Computed values

Formula & System & Theory & Remark & Result \\
\hline
amorphous Al2O3 with 7.2 OH per nm² & diethylzinc adsorbed on a full inhibitor layer of (dimethylamino)trimethylsilane (bound by SiMe3(NMe2) + H* → SiC3H9* + C2H7N; 2.7 per nm²), less one molecule per cell,, 1.11 nm² cell & transition-state theory on ωB97M-V//r2SCAN+rVV10 & not checked against measurements; one patch of a glass that a learned potential made; the slab has a lower form; with estimated vibrations & k$_B$ T² d ln k$_{des}$/dT for molecular desorption at 250 °C 1.27 eV; log10 k$_{des}$ (k$_{des}$ in s⁻¹) for desorption of the intact molecule at 150 °C 3.5; log10 k$_{des}$ (k$_{des}$ in s⁻¹) for desorption of the intact molecule at 250 °C 6.4; log10 k$_{des}$ (k$_{des}$ in s⁻¹) for desorption of the intact molecule at 350 °C 8.4 \\
(2×1)-O/Mo(110) with 1/2 ML of O at 3-fold sites & HfCl4 adsorbed on a full inhibitor layer of aniline (bound by aniline → C6H6N* + ½ H2; 3.9 per nm²), 1.82 nm² periodic slab model & transition-state theory on optB88-vdW//r2SCAN+rVV10 & not checked against measurements; with estimated vibrations & k$_B$ T² d ln k$_{des}$/dT for molecular desorption at 250 °C 0.53 eV; log10 k$_{des}$ (k$_{des}$ in s⁻¹) for desorption of the intact molecule at 150 °C 11.0; log10 k$_{des}$ (k$_{des}$ in s⁻¹) for desorption of the intact molecule at 250 °C 12.3; log10 k$_{des}$ (k$_{des}$ in s⁻¹) for desorption of the intact molecule at 350 °C 13.1 \\
a-HfO$_2$ (6.7 OH/nm²) & bis(tert-butylimido)bis(dimethylamido)molybdenum adsorbed, 2.39 nm² periodic slab model & transition-state theory on HSE06-D3(BJ)//r2SCAN+rVV10 & not checked against measurements; one patch of a glass that a learned potential made & k$_B$ T² d ln k$_{des}$/dT for molecular desorption at 250 °C 1.68 eV; log10 k$_{des}$ (k$_{des}$ in s⁻¹) for desorption of the intact molecule at 150 °C 3.5; log10 k$_{des}$ (k$_{des}$ in s⁻¹) for desorption of the intact molecule at 250 °C 7.3; log10 k$_{des}$ (k$_{des}$ in s⁻¹) for desorption of the intact molecule at 350 °C 9.9; log10 k$_{des}$ (k$_{des}$ in s⁻¹) for desorption of the intact molecule at 450 °C 11.8 \\
a-MoO$_3$ with 4.1 OH/nm² (Mo native oxide model) & HfCl4 adsorbed on a full inhibitor layer of pyridine (bound by pyridine → C5H4N* + H*; 2.0 per nm²), less one molecule per cell,, 1.46 nm² periodic slab model & transition-state theory on optB88-vdW//r2SCAN+rVV10 & not checked against measurements; a better pose may have been missed; one patch of a glass that a learned potential made; with estimated vibrations & k$_B$ T² d ln k$_{des}$/dT for molecular desorption at 250 °C 1.75 eV; log10 k$_{des}$ (k$_{des}$ in s⁻¹) for desorption of the intact molecule at 150 °C -2.6; log10 k$_{des}$ (k$_{des}$ in s⁻¹) for desorption of the intact molecule at 250 °C 1.4; log10 k$_{des}$ (k$_{des}$ in s⁻¹) for desorption of the intact molecule at 350 °C 4.1 \\
W (110), bare & HfCl4 adsorbed on a full inhibitor layer of imidazole (bound by imidazole → C3H3N2* + ½ H2; 6.1 per nm²), 1.48 nm² periodic slab model & transition-state theory on rev-vdW-DF2//r2SCAN+rVV10 & not checked against measurements; with estimated vibrations & k$_B$ T² d ln k$_{des}$/dT for molecular desorption at 250 °C 0.85 eV; log10 k$_{des}$ (k$_{des}$ in s⁻¹) for desorption of the intact molecule at 150 °C 8.2; log10 k$_{des}$ (k$_{des}$ in s⁻¹) for desorption of the intact molecule at 250 °C 10.1; log10 k$_{des}$ (k$_{des}$ in s⁻¹) for desorption of the intact molecule at 350 °C 11.4 \\
hydroxylated monoclinic ZrO2(-111), with 4.5 bridging OH per nm² & tetrakis(dimethylamido)zirconium adsorbed on a full inhibitor layer of butanethiol (bound by BuSH + OH* → C4H9S* + H2O; 3.0 per nm²), less one molecule per cell,, 1.33 nm² cell & transition-state theory on optB88-vdW//r2SCAN+rVV10 & not checked against measurements; it binds more strongly between the inhibitors; with estimated vibrations & k$_B$ T² d ln k$_{des}$/dT for molecular desorption at 250 °C 1.49 eV; log10 k$_{des}$ (k$_{des}$ in s⁻¹) for desorption of the intact molecule at 150 °C 7.5; log10 k$_{des}$ (k$_{des}$ in s⁻¹) for desorption of the intact molecule at 250 °C 10.9 \\
pristine TiN(100) & RuO4 adsorbed on a full inhibitor layer of methanethiol (bound by MeSH → CH3S* + ½ H2; 6.2 per nm²), 1.78 nm² periodic slab model & transition-state theory on optB88-vdW//r2SCAN+rVV10 & not checked against measurements; with estimated vibrations & k$_B$ T² d ln k$_{des}$/dT for molecular desorption at 250 °C 1.76 eV; log10 k$_{des}$ (k$_{des}$ in s⁻¹) for desorption of the intact molecule at 150 °C -3.2; log10 k$_{des}$ (k$_{des}$ in s⁻¹) for desorption of the intact molecule at 250 °C 0.8; log10 k$_{des}$ (k$_{des}$ in s⁻¹) for desorption of the intact molecule at 350 °C 3.6 \\
pristine C54-TiSi$_2$(001) & tetrakis(dimethylamido)hafnium adsorbed on a full inhibitor layer of (dimethylamino)trimethylsilane (bound by SiMe3(NMe2) → SiC3H9* + C2H6N*; 1.3 per nm²), less one molecule per cell,, 1.57 nm² periodic slab model & transition-state theory on rev-vdW-DF2//r2SCAN+rVV10 & not checked against measurements; the slab has a lower form; with estimated vibrations & k$_B$ T² d ln k$_{des}$/dT for molecular desorption at 250 °C 2.87 eV; log10 k$_{des}$ (k$_{des}$ in s⁻¹) for desorption of the intact molecule at 150 °C -10.1; log10 k$_{des}$ (k$_{des}$ in s⁻¹) for desorption of the intact molecule at 250 °C -3.6; log10 k$_{des}$ (k$_{des}$ in s⁻¹) for desorption of the intact molecule at 350 °C 0.8 \\
H-terminated Si(100)-(2×1), one H per surface dimer atom & bis(acetylacetonato)dioxomolybdenum adsorbed, 2.36 nm² periodic slab model & transition-state theory on r2SCAN+rVV10 & not checked against measurements & k$_B$ T² d ln k$_{des}$/dT for molecular desorption at 250 °C 0.68 eV; log10 of the attempt frequency for molecular desorption in s⁻¹ at 250 °C 17.8; log10 k$_{des}$ (k$_{des}$ in s⁻¹) for desorption of the intact molecule at 150 °C 9.7; log10 k$_{des}$ (k$_{des}$ in s⁻¹) for desorption of the intact molecule at 250 °C 11.3; log10 k$_{des}$ (k$_{des}$ in s⁻¹) for desorption of the intact molecule at 350 °C 12.3; log10 k$_{des}$ (k$_{des}$ in s⁻¹) for desorption of the intact molecule at 450 °C 13.0 \\
a-SiO$_2$ (4.1 OH/nm²) & tris(cyclopentadienyl)lanthanum adsorbed on a full inhibitor layer of (dimethylamino)trimethylsilane (bound by SiMe3(NMe2) + H* → SiC3H9* + C2H7N; 2.8 per nm²), 1.45 nm² periodic slab model & transition-state theory on rev-vdW-DF2//r2SCAN+rVV10 & not checked against measurements; one patch of a glass that a learned potential made; the slab has a lower form; with estimated vibrations & k$_B$ T² d ln k$_{des}$/dT for molecular desorption at 250 °C 0.63 eV; log10 k$_{des}$ (k$_{des}$ in s⁻¹) for desorption of the intact molecule at 150 °C 10.0; log10 k$_{des}$ (k$_{des}$ in s⁻¹) for desorption of the intact molecule at 250 °C 11.5; log10 k$_{des}$ (k$_{des}$ in s⁻¹) for desorption of the intact molecule at 350 °C 12.4 \\
Co native oxide surface model: wurtzite CoO(0001), 5.7 OH/nm², all bridging & HfCl4 adsorbed on a full inhibitor layer of butylphosphonic acid (bound by BuPO3H2 → PC4H10O3* + H*; 2.8 per nm²), less one molecule per cell,, 1.40 nm² periodic slab model & transition-state theory on HSE06-D3(BJ)//r2SCAN+rVV10 & not checked against measurements; with estimated vibrations & k$_B$ T² d ln k$_{des}$/dT for molecular desorption at 250 °C 3.22 eV; log10 k$_{des}$ (k$_{des}$ in s⁻¹) for desorption of the intact molecule at 150 °C -20.4; log10 k$_{des}$ (k$_{des}$ in s⁻¹) for desorption of the intact molecule at 250 °C -13.1; log10 k$_{des}$ (k$_{des}$ in s⁻¹) for desorption of the intact molecule at 350 °C -8.1 \\
hydroxylated rutile SnO$_2$(110) (4.7 terminal and 4.7 bridging OH per nm²) & tetrakis(dimethylamido)hafnium adsorbed on a full inhibitor layer of (dimethylamino)trimethylsilane (bound by SiMe3(NMe2) + H* → SiC3H9* + C2H7N; 2.3 per nm²), less one molecule per cell,, 1.29 nm² periodic slab model & transition-state theory on rev-vdW-DF2//r2SCAN+rVV10 & not checked against measurements; sensitive to the slab's thickness; with estimated vibrations & k$_B$ T² d ln k$_{des}$/dT for molecular desorption at 250 °C 0.89 eV; log10 k$_{des}$ (k$_{des}$ in s⁻¹) for desorption of the intact molecule at 150 °C 8.5; log10 k$_{des}$ (k$_{des}$ in s⁻¹) for desorption of the intact molecule at 250 °C 10.6; log10 k$_{des}$ (k$_{des}$ in s⁻¹) for desorption of the intact molecule at 350 °C 11.9 \\
NH$_2$/OH/NH-terminated amorphous Si$_2$N$_2$O (1.7, 3.4 and 3.4 groups/nm², respectively) & tetrakis(dimethylamido)hafnium adsorbed on a full inhibitor layer of (dimethylamino)trimethylsilane (bound by SiMe3(NMe2) + H* → SiC3H9* + C2H7N; 2.5 per nm²), less one molecule per cell,, 1.18 nm² periodic slab model & transition-state theory on optB88-vdW//r2SCAN+rVV10 & not checked against measurements; one patch of a glass that a learned potential made; the slab has a lower form; with estimated vibrations & k$_B$ T² d ln k$_{des}$/dT for molecular desorption at 250 °C 1.02 eV; log10 k$_{des}$ (k$_{des}$ in s⁻¹) for desorption of the intact molecule at 150 °C 6.9; log10 k$_{des}$ (k$_{des}$ in s⁻¹) for desorption of the intact molecule at 250 °C 9.3; log10 k$_{des}$ (k$_{des}$ in s⁻¹) for desorption of the intact molecule at 350 °C 10.8 \\
Ru (0001), bare & HfCl4 adsorbed on a full inhibitor layer of octylphosphonic acid (bound by OctPO3H2 → PC8H18O3* + ½ H2; 5.7 per nm²), less one molecule per cell,, 1.57 nm² periodic slab model & transition-state theory on optB88-vdW//r2SCAN+rVV10 & not checked against measurements; the adsorbed precursor has a lower state, perhaps behind a barrier; the reference layer relaxed to a lower form; with estimated vibrations & k$_B$ T² d ln k$_{des}$/dT for molecular desorption at 250 °C 0.74 eV; log10 k$_{des}$ (k$_{des}$ in s⁻¹) for desorption of the intact molecule at 150 °C 7.7; log10 k$_{des}$ (k$_{des}$ in s⁻¹) for desorption of the intact molecule at 250 °C 9.4; log10 k$_{des}$ (k$_{des}$ in s⁻¹) for desorption of the intact molecule at 350 °C 10.5 \\
hydroxyl-covered hexagonal La$_2$O$_3$(0001) (OH coverage 10.0 nm⁻²) & tricarbonyl(trimethylenemethane)ruthenium adsorbed, 1.20 nm² periodic slab model & transition-state theory on HSE06-D3(BJ)//r2SCAN+rVV10 & not checked against measurements; includes a rearrangement of the surface; the slab has a lower form; the surface has many forms, and lower ones may exist & k$_B$ T² d ln k$_{des}$/dT for molecular desorption at 250 °C 0.82 eV; log10 k$_{des}$ (k$_{des}$ in s⁻¹) for desorption of the intact molecule at 150 °C 7.4; log10 k$_{des}$ (k$_{des}$ in s⁻¹) for desorption of the intact molecule at 250 °C 9.3; log10 k$_{des}$ (k$_{des}$ in s⁻¹) for desorption of the intact molecule at 350 °C 10.5; log10 k$_{des}$ (k$_{des}$ in s⁻¹) for desorption of the intact molecule at 450 °C 11.4 \\
4H-SiC(0001), with one OH on each top Si atom & bis(cyclopentadienyl)ruthenium adsorbed, 0.98 nm² cell & transition-state theory on rev-vdW-DF2//r2SCAN+rVV10 & not checked against measurements; on the hexagonally stacked one of this polytype's two terraces & k$_B$ T² d ln k$_{des}$/dT for molecular desorption at 250 °C 0.34 eV; log10 k$_{des}$ (k$_{des}$ in s⁻¹) for desorption of the intact molecule at 150 °C 12.2; log10 k$_{des}$ (k$_{des}$ in s⁻¹) for desorption of the intact molecule at 250 °C 13.0 \\
β-Si$_3$N$_4$(0001) with a mixed termination of Si-H at 6.0 nm⁻² and NH at 6.0 nm⁻² & MoF6 adsorbed, 1.50 nm² periodic slab model & transition-state theory on r2SCAN+rVV10 & not checked against measurements; includes a rearrangement of the surface; the adsorbed molecule has a nearly broken bond & k$_B$ T² d ln k$_{des}$/dT for molecular desorption at 250 °C 1.72 eV; log10 of the attempt frequency for molecular desorption in s⁻¹ at 250 °C 15.6; log10 k$_{des}$ (k$_{des}$ in s⁻¹) for desorption of the intact molecule at 150 °C -4.9; log10 k$_{des}$ (k$_{des}$ in s⁻¹) for desorption of the intact molecule at 250 °C -1.0; log10 k$_{des}$ (k$_{des}$ in s⁻¹) for desorption of the intact molecule at 350 °C 1.7; log10 k$_{des}$ (k$_{des}$ in s⁻¹) for desorption of the intact molecule at 450 °C 3.5 \\
bare tetragonal W2N(001), of the β-Mo2N type & tetrakis(dimethylamido)hafnium adsorbed, 1.46 nm² cell & transition-state theory on optB88-vdW//r2SCAN+rVV10 & not checked against measurements; its electronic state is in doubt; the slab has a lower form & k$_B$ T² d ln k$_{des}$/dT for molecular desorption at 250 °C 4.05 eV; log10 k$_{des}$ (k$_{des}$ in s⁻¹) for desorption of the intact molecule at 150 °C -23.7; log10 k$_{des}$ (k$_{des}$ in s⁻¹) for desorption of the intact molecule at 250 °C -14.4; log10 k$_{des}$ (k$_{des}$ in s⁻¹) for desorption of the intact molecule at 350 °C -8.2; log10 k$_{des}$ (k$_{des}$ in s⁻¹) for desorption of the intact molecule at 450 °C -3.7 \\
GaN(0001) with 75% of the surface Ga atoms bearing OH and 25% bearing H$_2$O & MoO2Cl2 adsorbed, 1.05 nm² periodic slab model & transition-state theory on HSE06-D3(BJ)//r2SCAN+rVV10 & not checked against measurements; includes a rearrangement of the surface; the polar slab has an unscreened field; the slab has a lower form & k$_B$ T² d ln k$_{des}$/dT for molecular desorption at 250 °C 1.58 eV; log10 k$_{des}$ (k$_{des}$ in s⁻¹) for desorption of the intact molecule at 150 °C 0.8; log10 k$_{des}$ (k$_{des}$ in s⁻¹) for desorption of the intact molecule at 250 °C 4.4; log10 k$_{des}$ (k$_{des}$ in s⁻¹) for desorption of the intact molecule at 350 °C 6.8; log10 k$_{des}$ (k$_{des}$ in s⁻¹) for desorption of the intact molecule at 450 °C 8.6 \\
Cu (111), bare & bis(ethylcyclopentadienyl)ruthenium adsorbed on a full inhibitor layer of butylsilane (bound by SiH3(nBu) → SiC4H11* + ½ H2; 6.1 per nm²), less one molecule per cell,, 1.48 nm² periodic slab model & transition-state theory on rev-vdW-DF2//r2SCAN+rVV10 & not checked against measurements; with estimated vibrations & k$_B$ T² d ln k$_{des}$/dT for molecular desorption at 250 °C 0.63 eV; log10 k$_{des}$ (k$_{des}$ in s⁻¹) for desorption of the intact molecule at 150 °C 10.7; log10 k$_{des}$ (k$_{des}$ in s⁻¹) for desorption of the intact molecule at 250 °C 12.1; log10 k$_{des}$ (k$_{des}$ in s⁻¹) for desorption of the intact molecule at 350 °C 13.1 \\
hydroxylated wz-ZnO(0001) slab with a bridging OH surface density of 5.6 nm⁻² & tetrakis(ethylmethylamido)hafnium adsorbed, 1.08 nm² periodic slab model & transition-state theory on HSE06-D3(BJ)//r2SCAN+rVV10 & not checked against measurements; includes a rearrangement of the surface; the polar slab has an unscreened field & k$_B$ T² d ln k$_{des}$/dT for molecular desorption at 250 °C 3.23 eV; log10 k$_{des}$ (k$_{des}$ in s⁻¹) for desorption of the intact molecule at 150 °C -13.5; log10 k$_{des}$ (k$_{des}$ in s⁻¹) for desorption of the intact molecule at 250 °C -6.2; log10 k$_{des}$ (k$_{des}$ in s⁻¹) for desorption of the intact molecule at 350 °C -1.2; log10 k$_{des}$ (k$_{des}$ in s⁻¹) for desorption of the intact molecule at 450 °C 2.4 \\
Rh (111), bare & bis(ethylcyclopentadienyl)ruthenium adsorbed on a full inhibitor layer of aniline (bound by aniline → C6H6N* + ½ H2; 3.0 per nm²), less one molecule per cell,, 0.99 nm² periodic slab model & transition-state theory on r2SCAN+rVV10 & not checked against measurements; r2SCAN+rVV10's magnetism here may be an artefact; with estimated vibrations & k$_B$ T² d ln k$_{des}$/dT for molecular desorption at 250 °C 1.06 eV; log10 of the attempt frequency for molecular desorption in s⁻¹ at 250 °C 18.2; log10 k$_{des}$ (k$_{des}$ in s⁻¹) for desorption of the intact molecule at 150 °C 5.6; log10 k$_{des}$ (k$_{des}$ in s⁻¹) for desorption of the intact molecule at 250 °C 8.0; log10 k$_{des}$ (k$_{des}$ in s⁻¹) for desorption of the intact molecule at 350 °C 9.7 \\
non-crystalline RuO$_2$ skin on Ru(0001) carrying 3.8 OH groups per nm² (native oxide of ruthenium, modelled) & tetrakis(dimethylamido)hafnium adsorbed on a full inhibitor layer of butanethiol (bound by BuSH + OH* → C4H9S* + H2O; 3.8 per nm²), less one molecule per cell,, 1.57 nm² periodic slab model & transition-state theory on r2SCAN+rVV10 & not checked against measurements; its electronic state is in doubt; one patch of a glass that a learned potential made; the reference layer relaxed to a lower form; with estimated vibrations & k$_B$ T² d ln k$_{des}$/dT for molecular desorption at 250 °C 1.12 eV; log10 of the attempt frequency for molecular desorption in s⁻¹ at 250 °C 19.1; log10 k$_{des}$ (k$_{des}$ in s⁻¹) for desorption of the intact molecule at 150 °C 5.8; log10 k$_{des}$ (k$_{des}$ in s⁻¹) for desorption of the intact molecule at 250 °C 8.3; log10 k$_{des}$ (k$_{des}$ in s⁻¹) for desorption of the intact molecule at 350 °C 10.0 \\
bare cubic TaN(100), distorted & tetrakis(dimethylamido)hafnium adsorbed on a full inhibitor layer of 3-hexyne (bound by hexyne → C6H9* + ½ H2; 3.2 per nm²), less one molecule per cell,, 1.54 nm² cell & transition-state theory on optB88-vdW//r2SCAN+rVV10 & not checked against measurements; its electronic state is in doubt; the ideal slab's distortion is peculiar to this cell; with estimated vibrations & k$_B$ T² d ln k$_{des}$/dT for molecular desorption at 250 °C 1.12 eV; log10 k$_{des}$ (k$_{des}$ in s⁻¹) for desorption of the intact molecule at 150 °C 5.7; log10 k$_{des}$ (k$_{des}$ in s⁻¹) for desorption of the intact molecule at 250 °C 8.3; log10 k$_{des}$ (k$_{des}$ in s⁻¹) for desorption of the intact molecule at 350 °C 10.0 \\